Within the study of a defect in HSE06 (with r²SCAN's lattice and size correction), an O atom occupying a N lattice site in monoclinic YWN3 (yttrium tungsten nitride) [C2/c] is found to have an O donor level below the conduction band minimum (HSE06) of 0.55 eV and a deepest defect transition level measured from the nearer of the VBM and CBM (HSE06) of 0.55 eV.